formula & functional & remark & result \\
\hline
amorphous ZrO2 covered by crystalline Nb3W, with 7 interfacial O atoms per nm² & DFT (r2SCAN) & a learned potential made the glass; this method failed its lab check & gate electrode EWF 3.963 eV \\
tetragonal AgAlS2(101) contacted by cubic ScAl3(100) & r2SCAN+rVV10 with HSE06 band edges & this method failed a lab check: a barrier's change between two metals on one substrate & n-type SBH 1.34 eV; p-type SBH 1.86 eV \\
TiGe2 on β-Ga2O3(-201) & DFT (r2SCAN) & - & interface energy -1.26 J m⁻² \\
orthorhombic PtSi(011) on top of cubic LaRu2(100) & r2SCAN+rVV10 & - & work of separation W_sep 3.30 J m⁻²; shortest nearest-neighbour distance across the interface 2.31 Å; contact potential difference V_CPD 2.42 eV \\
face-centered cubic Rh(110) on top of tetragonal CuAlS2(110) & r2SCAN+rVV10 & this method failed a lab check: work of separation & work of separation W_sep 2.49 J m⁻² \\
amorphous Ta2O5 on Ga2AsSb & dielectric-dependent PBE0 & a learned potential made the glass; this method failed its lab check & theoretical insulator band gap 5.679 eV \\
SrHfxSn1−xO3 (x = 0.25)/LaxY1−xScO3 (x = 0.5) heterojunction grown on NdScO3(001) & a dielectric-dependent hybrid + SOC & this method failed a lab check: barrier for electrons & ΔEc (second layer relative to the first layer) 1.519 eV \\
hexagonal Mg(0001) on top of trigonal ZrS2(0001) & r2SCAN+rVV10 & this method failed a lab check: work of separation & work of separation W_sep 0.82 J m⁻² \\
interface between Ta2B and InAlP2(110) & r2SCAN with HSE06 band edges & this method failed its lab check & n-type SBH 0.71 eV; p-type SBH 1.52 eV \\
WSeS/MoxW1−xSe2 (x = 0.75) van der Waals heterostructure & r2SCAN+rVV10 & - & binding energy Eb 17.47 meV/Å^2; interface spacing 3.467 Å; interface dipole Δ 0.024 eV \\
Tl(0001) on top of CaCO3(10−14) & r2SCAN+rVV10 & - & equilibrium interface separation deq 2.83 Å \\
Ta(110) on top of CaZrO3(001) & r2SCAN+rVV10 with HSE06 band edges & - & n-type SBH 1.45 eV \\
tetragonal MoSi2(001) on top of tetragonal YSi2(001) & r2SCAN+rVV10 & - & work of separation W_sep 2.40 J m⁻²; shortest nearest-neighbour distance across the interface 2.24 Å; contact potential difference V_CPD 0.11 eV \\
WIr3 on Ga2AsSb(001) & r2SCAN with HSE06 band edges & this method failed its lab check & n-type SBH 0.27 eV; p-type SBH 0.15 eV \\
interface between TiN and AlAs(001) & DFT (r2SCAN) & - & interface energy 1.75 J m⁻² \\
rhombohedral ZnPdF6(0001) on top of cubic Si(111) & r2SCAN+rVV10 & - & shortest nearest-neighbour distance across the interface 1.60 Å \\
IrW on amorphous ZrO2 & r2SCAN with HSE06 band edges & a learned potential made the glass; doubtful & p-type SBH 3.574 eV \\
largely disordered RhZr on amorphous ZrO2 with 4.5 O/nm² between them & DFT (r2SCAN) & a learned potential made the glass & Φm of the separated electrode 4.072 eV \\
cubic AlP(110) on a tetragonal InGaP2(100) [zincblende (110)] substrate, fit 3 & r2SCAN+rVV10 with HSE06 band edges & this method missed its lab check & ΔEv (film relative to the substrate) -0.88 eV; ΔEc (film relative to the substrate) -0.39 eV \\
Rh(111) on SrO(001) (rock salt structure) & r2SCAN+rVV10 & this method failed a lab check: a work of adhesion's change between two substrates & work of separation W_sep 1.07 J m⁻²; adhesion work (no more than twice the surface energy of the metal) 1.07 J m⁻²; Young contact angle θY 127 ° \\
Rh2Sn on 3C-SiC(001) & DFT (r2SCAN) & - & interface energy 0.90 J m⁻² \\
L12 Ni3Si(111) on top of tetragonal SrHBr(001) & r2SCAN+rVV10 & - & shortest nearest-neighbour distance across the interface 2.45 Å; interface dipole Δ 1.32 eV \\
rhombohedral YOF(0001) on an orthorhombic Na2PtO2(010) substrate & r2SCAN+rVV10 with HSE06 band edges & - & ΔEv (film relative to the substrate) -2.97 eV; ΔEc (film relative to the substrate) 0.50 eV \\
R-3c LaAlO3(01-12) on I4/mmm SrO2(001) & r2SCAN+rVV10 & - & shortest nearest-neighbour distance across the interface 2.36 Å \\